{"formula": "ordered YPTe0.75Se0.25", "sg": "Cm", "xc": "DFT-PBEsol", "density ρ [g/cm³]": 5.797, "average distance from each atom to its closest neighbor [Å]": 2.727, "unit-cell edge length a [Å]": 7.912, "b-axis lattice constant [Å]": 7.685, "lattice parameter c [Å]": 9.565, "lattice angle β of the conventional cell [degrees]": 112.0}
{"formula": "DyTi2InGa3", "sg": "Fmm2", "xc": "DFT-PBEsol", "density ρ [g/cm³]": 7.597, "average distance from each atom to its closest neighbor [Å]": 2.737, "unit-cell edge length a [Å]": 5.456, "b-axis lattice constant [Å]": 9.771, "lattice parameter c [Å]": 9.548, "average distance from Ga to its 9 nearest neighbors [Å]": 2.811}
{"formula": "Rb10CuAuO4Te2", "sg": "I4/mmm", "xc": "DFT-r2SCAN", "density ρ [g/cm³]": 3.950, "average distance from each atom to its closest neighbor [Å]": 2.623, "unit-cell edge length a [Å]": 8.017, "lattice parameter c [Å]": 18.76, "average distance from Cu to its 2 nearest neighbors [Å]": 1.797, "average distance from Au to its 2 nearest neighbors [Å]": 2.006}
{"formula": "Ge2SnSi2C3", "sg": "P1", "xc": "DFT-r2SCAN", "density ρ [g/cm³]": 5.097, "average distance from each atom to its closest neighbor [Å]": 1.893, "unit-cell edge length a [Å]": 5.941, "b-axis lattice constant [Å]": 5.958, "lattice parameter c [Å]": 7.763, "average distance from Si to its 2 nearest neighbors [Å]": 1.928}
{"formula": "Na3Cu3P2Se7S", "sg": "P1", "xc": "DFT-r2SCAN", "density ρ [g/cm³]": 4.061, "average distance from each atom to its closest neighbor [Å]": 2.339, "unit-cell edge length a [Å]": 6.379, "b-axis lattice constant [Å]": 6.500, "lattice parameter c [Å]": 8.961, "average distance from S to its 2 nearest neighbors [Å]": 2.172}
{"formula": "Mg3TiCo2Rh2", "sg": "P-4m2", "xc": "DFT-r2SCAN", "density ρ [g/cm³]": 6.651, "average distance from each atom to its closest neighbor [Å]": 2.604, "average distance from Rh to its 14 nearest neighbors [Å]": 2.796, "average distance from Co to its 14 nearest neighbors [Å]": 2.796}
{"formula": "NbCrB8", "sg": "C2/m", "xc": "DFT-r2SCAN", "density ρ [g/cm³]": 4.638, "average distance from each atom to its closest neighbor [Å]": 1.861, "unit-cell edge length a [Å]": 5.767, "b-axis lattice constant [Å]": 5.688, "lattice parameter c [Å]": 5.761, "lattice angle β of the conventional cell [degrees]": 118.8}
{"formula": "Ca4CdAg3", "sg": "Im-3m", "xc": "DFT-r2SCAN", "density ρ [g/cm³]": 4.810, "average distance from each atom to its closest neighbor [Å]": 3.221, "unit-cell edge length a [Å]": 7.439, "average distance from Ag to its 8 nearest neighbors [Å]": 3.221, "average distance from Cd to its 8 nearest neighbors [Å]": 3.221}
{"formula": "Ca2Nb4Ir3Pt", "sg": "Amm2", "xc": "DFT-PBEsol", "density ρ [g/cm³]": 9.969, "average distance from each atom to its closest neighbor [Å]": 2.721, "unit-cell edge length a [Å]": 6.291, "b-axis lattice constant [Å]": 6.284, "lattice parameter c [Å]": 10.31, "average distance from Ir to its 5 nearest neighbors [Å]": 2.561}
{"formula": "ordered Li2Zr0.5Ti0.5O3", "sg": "C2", "xc": "DFT-r2SCAN", "density ρ [g/cm³]": 3.912, "average distance from each atom to its closest neighbor [Å]": 2.010, "unit-cell edge length a [Å]": 5.232, "b-axis lattice constant [Å]": 8.822, "lattice parameter c [Å]": 5.202, "lattice angle β of the conventional cell [degrees]": 111.7}
{"formula": "ordered BiAsSe2Te0.5S0.5", "sg": "P2/m", "xc": "rev-vdW-DF2", "density ρ [g/cm³]": 6.523, "average distance from each atom to its closest neighbor [Å]": 2.692, "unit-cell edge length a [Å]": 6.961, "b-axis lattice constant [Å]": 3.999, "lattice parameter c [Å]": 19.26, "lattice angle β of the conventional cell [degrees]": 97.83}
{"formula": "Sc2Al3Si2", "sg": "C2/m", "xc": "DFT-r2SCAN", "density ρ [g/cm³]": 3.183, "average distance from each atom to its closest neighbor [Å]": 2.547, "unit-cell edge length a [Å]": 9.637, "b-axis lattice constant [Å]": 3.909, "lattice parameter c [Å]": 6.368, "lattice angle β of the conventional cell [degrees]": 99.14}